First-principles data

LaLuSe3 in Pnma by HSE -> calculated direct band gap 2.901 eV
GaSi3C3N in Pm by B3PW91 -> calculated energy band gap 4.07 eV
CuBiO2 in C2/m by SevenNet-l3i5 (machine-learned potential) -> ΔH$_f$ -0.88 eV per atom
SrCoO$_6$Br in #149, lattice parameters set to SrCoO$_6$I values by HSE (remark: without LO-TO splitting) -> highest-frequency Γ mode without LO–TO splitting 704 cm^-1
CaYSn$_2$ in #38 by r²SCAN -> ΔH$_f$ -0.77 eV per atom
CaMg$_5$As$_4$ in #164 by PET-MAD-S 1.6 (machine-learned potential) -> volume per atom 22.2 Å³/atom
Ba$_2$CdTe$_2$F$_2$ in #115 by GGA-PBEsol -> electron band mass 0.26 mₑ
In$_6$PAs$_3$Sb$_2$ in #115 by HSE -> calculated direct band gap 0.235 eV
Sn$_2$TiSe$_4$Te$_2$ in #12, under 6 GPa pressure by r2SCAN+D3(BJ) (remark: without LO-TO splitting) -> highest-frequency Γ mode without LO–TO splitting 276 cm^-1
Sc$_4$As$_3$Te in #65 by r²SCAN -> ΔH$_f$ -1.57 eV per atom
Y$_2$S$_2$Se in #71, applied [010]–[100] shear of +4.5% by GGA-PBEsol -> strain energy per atom 4.481 meV atom⁻¹, shear stress σ$_s$ 1.195 GPa
Si$_3$C$_2$Ge in #119, -3% isotropic strain within the (100) plane by PET-MAD-S 1.6 (machine-learned potential) -> strain energy per atom 24.14 meV atom⁻¹, mean biaxial stress (tension positive) -10.12 GPa